DFT results

the bands' velocities (r2SCAN, with PBEsol's spin-orbit correction) run on CaAu2Si2 in I4/mmm finished: plasma frequency (r2SCAN, with any SOC correction) = 5.53 eV
r²SCAN run on CoFe5 (100) surface in Cmmm, orthorhombic finished: WF = 4.9 eV
r²SCAN run on In4AsP3 in I-42m finished: theoretical density = 4.93 g/cc, energy relative to competing phases = 3 meV/atom, atomization energy per atom = 3.21 eV per atom
AMSET without the carriers' screening of phonons (r2SCAN's bands fitted to HSE06's, without spin-orbit coupling) run on BeNaSb in P63/mmc, hexagonal, temperature: 900, bands: hse06, carriers: holes, doping: 19 finished: μp at 900 K from AMSET = 19 cm²/Vs, μh (AMSET, 900 K, second-best axis) = 28 cm²/Vs, POP share of the total hole scattering rate at 900 K (pure crystal) = 89 %, intrinsic hole–polar-phonon scattering rate at 900 K = 177.8 per ps, μp from AMSET at 900 K and 10¹⁹ holes/cm³ = 17 cm²/Vs, AMSET electrical conductivity at 900 K for a hole concentration of 10¹⁹ cm⁻³ = 28 S/cm
r²SCAN run on InAu9Ag2 in C2/m, monoclinic finished: formation enthalpy = -0.1 eV per atom
HSE06 run on AlGeP in P3m1 finished: magnetic moment = 0.0 μ_B/atom
r²SCAN run on Pd7Au in Fm-3m finished: theoretical density = 12.79 g/cc, energy relative to competing phases = 5 meV/atom, atomization energy per atom = 4.04 eV per atom, density of states at the Fermi level = 1.23 per eV per atom
PBEsol, harmonic run on BeZn2CaO4 in I-42m, tetragonal finished: minimum PBEsol ω_opt at Γ (< 0 if imaginary) = 143 cm⁻¹, highest zone-centre vibrational frequency in PBEsol neglecting LO–TO splitting = 693 cm⁻¹, min ωph(q) over cell-doubling q (PBEsol, < 0 if imaginary) = 23 cm⁻¹, PBEsol minimum phonon frequency ω_min (negative if imaginary, otherwise set to 0) = -41 cm⁻¹, PBEsol highest phonon frequency ω_max = 801 cm⁻¹